Calculated properties

We ran r2SCAN on Ti6C5S (C2/m) (at 6 GPa) and found that its unit-cell parameter a is 5.412 Å, its b-axis length is 9.356 Å, its unit-cell edge length c is 5.390 Å, its mass per unit volume is 4.903 g cm⁻³, its average nearest-neighbour interatomic distance is 2.114 Å and its minimum distance from Ti to its nearest neighbors is 2.062 Å.

When ordered Mg1.5Zn1.5P2 (No. 215) is calculated with r2SCAN, the mass per unit volume is 3.366 g cm⁻³, the average nearest-neighbour interatomic distance is 2.494 Å, the unit-cell parameter a is 5.788 Å and the avg. NN distance at the Zn site (4 neighbors) is 2.473 Å.

When MgGa2Te4 (No. 5) is calculated with HSE06, the calculated bandgap energy is 2.3 eV.

When HfTi2Se6 (No. 162) (P-31m order with 67% unlike pairs) is calculated with v2-sregTM, the DOS within ~0.4 eV of EF is 0.284 states/eV per atom.

When MgTa2S4 (No. 44) is calculated with HSE06, the d_max from Mg to its first coordination shell is 2.616 Å.

When Ti2Mo2C3 (R-3m) is calculated with PBEsol, the volume per atom is 11 A^3/atom.

When Pt4Cu3Sn (No. 139) is calculated with PBEsol, the lowest optical-branch frequency at the BZ center (negative for an imaginary mode) is 79.92 cm-1.

We ran GW (G0W0@r2SCAN) on Ga3Al4P6As (No. 160) (+3.6% biaxial strain in the (0001) plane, other dimensions held) and found that its calculated bandgap energy is 2.1 eV.

When ordered Mg0.2Zn0.8S0.8Se0.2 (No. 44) is calculated with AM05, the directionally averaged hole effective mass (harmonic mean) is 0.463 m_e.

When MoSn2S3Se3 (No. 146) is calculated with PBEsol+DMFT, the maximum PM-phase persistent d-shell moment is 0.255 μ_B, the maximum instantaneous local moment of a d shell is 1.822 μ_B and the quasiparticle mass renormalization is 1.127.

We ran HSE03 on FeO (No. 139) (remark: not the ground state) and found that its calculated bandgap energy is 0.0 eV.

When Ag2CuPO4 (No. 1) (+1.6% uniaxial strain along [001], other dimensions held) is calculated with HSE06, the CBM effective mass is 0.64 m_e.

When FeCd2SeTe2 (No. 12) is calculated with MACE-MPA-0 (machine-learned potential) (remark: doubtful: the cells may differ in a second way, such as a distortion that only some of them made, so their differences needn't come from the stated change), the volume per atom is 25 A^3/atom.

We ran PBEsol on BaPbSc4O8 (F-43m) and found that its volume per atom is 14 A^3/atom.

We ran PBEsol on Fe2PtPdNi4 (No. 123) and found that its net spin moment is 1.2 μB/atom.

When Mg3HfTi2Ni6 (No. 65) is calculated with HSE06, the calculated bandgap energy is 0.0 eV.

When ordered W0.75Mo0.25O3 (No. 25) (at 4 GPa) is calculated with HSE06@PBE, the calculated direct gap Eg,dir is 2.018 eV.

We ran PBEsol on Y3In3ZrTe8 (No. 166) and found that its compression modulus is 28 GPa.

When PtSbSe (No. 31) is calculated with PET-OMAD-S (machine-learned potential), the lowest optical-branch frequency at the BZ center (negative for an imaginary mode) is 61.15 cm-1.

We ran r2SCAN on V3Mo2Cr4 (P-3m1) (at 5 GPa) and found that its unit-cell parameter a is 4.144 Å, its unit-cell edge length c is 7.642 Å, its mass per unit volume is 8.076 g cm⁻³, its average nearest-neighbour interatomic distance is 2.503 Å, its minimum distance from Mo to its nearest neighbors is 2.530 Å and its d_max from Mo to its first coordination shell is 2.923 Å.

When Cr3Ni (No. 223) (-1% biaxial strain in the (001) plane) is calculated with PBEsol, the volume per atom is 11 A^3/atom.

We ran PET-MAD-S 1.6 (machine-learned potential) on Ag3AuCd2Ge2S4Se4 (No. 5) and found that its volume per atom is 25 A^3/atom.

We ran r2SCAN on Pb3STe2 (No. 156) (remark: doubtful: it includes the strain energy of another functional's geometry) and found that its E_f is -0.4 eV per atom.

When SrGe4Se4S (Immm) is calculated with PET-OMat-S (machine-learned potential), the lowest optical-branch frequency at the BZ center (negative for an imaginary mode) is -121.4 cm-1.